Computed values

| Formula | Symmetry | System | Method | Remark | Energy of substitution [eV] |
|---|---|---|---|---|---|
| monoclinic ordered CaIrGa0.5Al0.5 | #15 | Au_Ir center, 1 of 8 replaced | r2SCAN+SOC | doubtful: it includes the strain energy of another functional's geometry | -0.34 |
| HfPtSi | Pnma | Fe substituting for Pt, 1 in 8 | DFT (r2SCAN) | - | 1.53 |
| trigonal MgLaZn | #157 | Li_Zn center (next to 6 La and 3 Mg), 1 of 9 replaced | DFT (r2SCAN) | - | 0.93 |
| hexagonal ordered Ba0.75Sr0.25 | #187 | Cs_Ba center (next to 12 Ba), 1 of 27 replaced | DFT (PBEsol) | - | 0.58 |
| orthorhombic Sr2AgGa3 | #69 | Zn_Ga center (site 1 of 2), 1 of 18 replaced | DFT (r2SCAN) | - | 0.49 |
| In2Al3BAs6 | Cm | Si substituting for In (site 2 of 2), 1 in 6 | DFT (r2SCAN) | - | 1.04 |
| tetragonal BaSc2O4 | #141 | Lu_Sc center, 1 of 8 replaced | DFT (LDA) | doubtful: it includes the strain energy of another functional's geometry | -0.02 |
| hexagonal Be2Hf | #191 | As_Be center, 1 of 24 replaced | hybrid DFT (HSE06) | doubtful: it includes the strain energy of another functional's geometry | -2.54 |
| hexagonal Sc4CuC2Sb | #187 | As_Sb center, 1 of 4 replaced | DFT (r2SCAN) | - | -0.28 |
| TaNb2C2 | R-3m | Sc substituting for Nb, 1 in 14 | MACE-MPA-0 (machine-learned potential) | - | 0.06 |
| cubic Ca6Mg2O | #225 | Cl_O center, 1 of 4 replaced | hybrid DFT (HSE06) | - | 2.55 |
| rhombohedral Ti3InN | #166 | Bi_Ti center, 1 of 21 replaced | DFT (PBEsol) | - | 4.00 |
| α-nickel molybdate | - | In_Ni center (site 2 of 2), 1 of 4 replaced | hybrid DFT (HSE06) | doubtful: it includes the strain energy of another functional's geometry | 1.54 |
| Chevrel-phase Mo3Te4 | - | P_Te center (3-fold site), 1 of 16 replaced | DFT (LDA) | - | 0.82 |
| A15 Ta3Au | - | Fe_Au center, 1 of 8 replaced | DFT (PBEsol) | - | -0.23 |
| triclinic SrAu3Si2 | #2 | Al_Si center (6-fold site), 1 of 8 replaced | hybrid DFT (HSE06) | - | -0.73 |